Calculated properties

1. InGaAlTe₃ (indium gallium aluminum telluride) (space group No. 8): rev-vdW-DF2 energy of formation -0.3 eV/atom
2. Zr₃NbC₂N₂ (space group No. 166): PET-MAD-S 1.6 (machine-learned potential) energy of formation -1.5 eV/atom
3. Ca₂NdRuO₆ (calcium neodymium ruthenium oxide) (space group No. 225): SevenNet-l3i5 (machine-learned potential) energy of formation -2.1 eV/atom
4. MnNiGa intermetallic (space group No. 194): HSE06 (remark: doubtful: it includes the strain energy of another functional's geometry) energy of formation -0.3 eV/atom
5. Sc₆PtAl₂ intermetallic (space group No. 189): MACE-MPA-0 (machine-learned potential) energy of formation -0.5 eV/atom
6. La2RhIn4Ge2 (space group I4/mmm): r2SCAN+rVV10 (remark: doubtful: it includes the strain energy of another functional's geometry) energy of formation -0.7 eV/atom
7. BaSrTl2I6 (space group R3): HSE06 (remark: doubtful: it includes the strain energy of another functional's geometry) energy of formation -1.5 eV/atom
8. BaIn4As2 (space group C2/m): SG4 (remark: doubtful: it includes the strain energy of another functional's geometry) energy of formation -0.3 eV/atom
9. Cd₂AlIn₃Se₈ (cadmium aluminum indium selenide) (space group No. 166): HSE06 energy of formation -0.7 eV/atom
10. ZrMn₂Pd₉ intermetallic (space group No. 123): PET-OMat-S (machine-learned potential) energy of formation -0.5 eV/atom
11. WMoSTe₃ (space group No. 156): OFR2 (remark: doubtful: it includes the strain energy of another functional's geometry) energy of formation -0.3 eV/atom
12. SrTaNO2 (space group Ima2): SCAN+rVV10 (remark: doubtful: it includes the strain energy of another functional's geometry) energy of formation -2.7 eV/atom
13. ZnS (zinc sulfide) (space group No. 156): SG4 (remark: doubtful: it includes the strain energy of another functional's geometry) energy of formation -0.7 eV/atom; vs experimental value: ZnS (sphalerite, F-43m): formation enthalpy = -202.9 kJ/mol (298 K)
14. Ge₂Pb₇C₃ (space group No. 8): optB88-vdW (remark: doubtful: it includes the strain energy of another functional's geometry) energy of formation 0.8 eV/atom
15. NiAgCu₂ intermetallic (space group No. 10): SevenNet-0 (machine-learned potential) energy of formation 0.2 eV/atom
16. CaPd₅AlGa intermetallic (space group No. 107): AM05 (remark: doubtful: it includes the strain energy of another functional's geometry) energy of formation -0.7 eV/atom
17. NaTlBr₂Cl₂ (space group No. 8): r²SCAN (remark: doubtful: it includes the strain energy of another functional's geometry) energy of formation -1.2 eV/atom
18. Zr₄NbCN₄ (space group No. 160): r²SCAN energy of formation -1.7 eV/atom
19. InGa₃As₂Bi₂ (space group No. 25): SCAN (remark: doubtful: it includes the strain energy of another functional's geometry) energy of formation -0.1 eV/atom
20. ZrNbSnS₆ (zirconium niobium tin sulfide) (space group No. 8): PET-MAD-S 1.6 (machine-learned potential) (remark: doubtful: it includes the strain energy of another functional's geometry) energy of formation -1.1 eV/atom
21. Pd2AgSb (space group P4/mmm): HSE06 energy of formation -0.4 eV/atom
22. Mg₃S₂Se (space group No. 115): PET-OMat-S+D3(BJ) (machine-learned potential) energy of formation -1.4 eV/atom
23. PdB₂F₈ (space group No. 12): LDA (remark: doubtful: it includes the strain energy of another functional's geometry) energy of formation -2.4 eV/atom
24. Co2ZnSn4 (space group R-3m): r²SCAN energy of formation 0.0 eV/atom
25. Ca2TiO4 (space group I4/mmm): HSE06 energy of formation -3.2 eV/atom
26. YIn₄ intermetallic (space group No. 11): MACE-MPA-0 (machine-learned potential) energy of formation -0.3 eV/atom
27. CuAl₅Se₈ (copper aluminum selenide) (space group No. 216): AM05 (remark: doubtful: it includes the strain energy of another functional's geometry) energy of formation -0.7 eV/atom
28. POCl3 (space group Pmn21): r2SCAN+D3(BJ) energy of formation -1.2 eV/atom; vs experimental value: POCl3 (phase not stated): formation enthalpy = -628.9 kJ/mol (298 K)
29. CoPS₃ (space group No. 12): LDA (remark: doubtful: it includes the strain energy of another functional's geometry) energy of formation -0.4 eV/atom
30. Cd₂Zn₄SSe₅ (space group No. 8): PET-MAD-S 1.6 (machine-learned potential) energy of formation -0.8 eV/atom
31. Nb₃Mo₂Al intermetallic (space group No. 123): HSE06 energy of formation -0.2 eV/atom
32. V₂GaSn₂ intermetallic (space group No. 64): PBE energy of formation -0.1 eV/atom